HfGe2SiO8 (space group #65), neutral germanium vacancy (V_{Ge}), 24-atom host supercell by GGA-PBE (remark: doubtful: the moment doesn't fit the electron count, so bands are partly filled on this k-mesh) → net spin magnetization integrated over the cell 2.631 μB, largest local magnetic moment (spin contribution) 0.381 μB
orthorhombic CaCl2 (space group Pnnm), Te substituting for Cl, 1 in 16 by rSCAN → net spin magnetization integrated over the cell 1 μB, largest local magnetic moment (spin contribution) 0.463 μB